Q: What does r²SCAN+rVV10 give for Si/Ti co-doped tetragonal ZrO₂ (P42/nmc) with 3.12% Si and 3.12% Ti on the cation sites (zero stress, one Zr₃₀SiTiO₆₄ special quasirandom structure (SQS))?
A: The mean Born dynamical charge of Si is 3.88 e, the mean Born dynamical charge of Zr is 5.43 e, the mean Born dynamical charge of Ti is 5.21 e and the mean Born dynamical charge of O is -2.69 e.